Crystal; Case; Functional; Remark; Result
reaction Co(acac)* + H* → Co* + Hacac* on Co/Si-terminated CoSi(100); Hacac: acetylacetone (enol), acac: acetylacetonate; r2SCAN+rVV10//rev-vdW-DF2; "this method puts whole depositions too far uphill; the energy of spin polarization is rev-vdW-DF2's; the slab's lower magnetic state isn't used"; reaction energy at infinite separation of the adsorbed species 0.99 eV
gaseous TaCl; name: tantalum monochloride; ωB97M-V//ωB97X-D3(BJ); a ground state's spin is unsure; "Ta 6s contribution to the hole orbital after ionisation without geometry relaxation 84 %; Ta 5d contribution to the hole orbital after ionisation without geometry relaxation 10 %; residual weight of the vertically ionized orbital after projecting out the occupied free-atom shells 4 %; RMS radius of the orbital vacated by vertical ionization 1.9 angstrom"
H/Si(001)-(2×1) (fully covered apart from the reacting sites); band of the antisymmetric deformation of SiH3 bonded to Ge (4 modes per cell) at the reacting site after the step Si2H6(g) → SiH3* + SiH3* (at neighbouring atoms of two dimers in one row (bare Ge and bare Ge)), simulation cell of 2.4 nm²; rev-vdW-DF2; "not checked against measurements; the product may have lower forms"; IR intensity per cell with the field normal to the surface 7.4 km/mol
gaseous NFBr2; name: dibromofluoroamine; ωB97X-D3(BJ); -; "mode 1 harmonic frequency (6 modes sorted low to high) 181 cm^-1; mode 2 harmonic frequency (6 modes sorted low to high) 300 cm^-1; mode 3 harmonic frequency (6 modes sorted low to high) 364 cm^-1; mode 4 harmonic frequency (6 modes sorted low to high) 567 cm^-1; mode 5 harmonic frequency (6 modes sorted low to high) 725 cm^-1; mode 6 harmonic frequency (6 modes sorted low to high) 932 cm^-1"